Calculated properties

Na3Te3Tl in Pm-3m, #221 / GGA-PBE (remark: doubtful) / electronic DOS in a window of about ±0.4 eV centered on the Fermi energy: 0.489 states/eV per atom
tungsten mononitride (WN) in P63mc, #186, (10-10) facet, 7.5 Å thin film / r2SCAN meta-GGA (remark: doubtful: it includes the strain energy of another functional's geometry) / specific surface energy: 1.40 J/m^2
HfMoN2 in P-6m2, #187 / rSCAN / calculated energy gap: 0.00 eV
magnesium dicarbide (MgC2) in I4/mmm, #139, (0 0 1) facet, 5.6 Å thin film / GGA-PBE / calculated energy gap: 3.20 eV
ordered Mg0.25Zn0.75O in P3m1, #156, Ga-for-Zn substitution (site 2 of 3), (0001)-oriented, in-plane biaxial strain of -2%, 1 of 12 sites doped / GGA-PBE (remark: doubtful: it includes the strain energy of another functional's geometry) / ΔE_sub: 0.21 eV
CoPtSi2 in Pmc21, #26, In-for-Si substitution (next to 4 Co, 2 Pt and 2 Si), 6.25% In doping / GGA-PBEsol / electronic DOS in a window of about ±0.4 eV centered on the Fermi energy: 0.303 states/eV per atom
ordered LuTa0.5Nb0.5O4 in P2, #3, N-for-O substitution (site 1 of 4), 1 of 16 replaced / r2SCAN meta-GGA / a-axis length: 5.024 Å / b lattice parameter: 5.393 Å / cell parameter along the c axis: 5.299 Å / mean nearest-neighbor distance d_NN of the dopant site: 1.990 Å / ΔV_atom/V_atom: 0.647 %
C2LaRu3 in P6/mmm, #191 / r2SCAN meta-GGA / electronic DOS in a window of about ±0.4 eV centered on the Fermi energy: 0.329 states/eV per atom
N4PbSi2 in I-42d, #122, In-for-Pb substitution, 1 of 4 replaced / LAK (remark: doubtful) / net spin magnetization integrated over the cell: 0.001 μB / highest spin moment of any atom: 0.000 μB
Ga2Li3(0001) surface in R-3m, #166, 4.6 Å thin film / r2SCAN+D3(BJ) / specific surface energy: 0.89 J/m^2
Cd3Mg2Te6Zn in P31m, #157 / GGA-PBEsol / polycrystalline longitudinal sound velocity: 3.387 km/s / S-wave velocity of the polycrystalline material: 1.639 km/s / Debye temperature derived from elastic moduli: 171.2 K
ordered Hf0.5Zr0.25Ti0.25O2 in I-42m, #121 / GGA-PBE / relative permittivity ε_r (electronic contribution, averaged over directions): 5.488